First-principles data

We ran RPA@PBEsol on r2SCAN+rVV10 geometries on an antiparallel bilayer of boron phosphide on WS2 midway between AbA Ba and AbA Cb stacking (sites lettered from the bottom, anions in capitals, strained to a common lattice) (remark: not checked against measurements; sensitive to the layer spacing, which this method didn't relax) and found that its energy relative to AbA Ba stacking is -3.78 meV per unit cell.